orthorhombic Ta₃N₅, Pd substitutional on Ta, substitutional on Wyckoff letter c (multiplicity 4), nitrogen coordination number 6, mean neighbour distance 2.08 Å; r²SCAN; shortest Pd–N bond length, q = -3: 1.95 Å; off-center distance of the Pd dopant, charge state -3: 0.23 Å; shortest Pd–N bond length, q = -5: 2.05 Å; off-center distance of the Pd dopant, charge state -5: 1.27 Å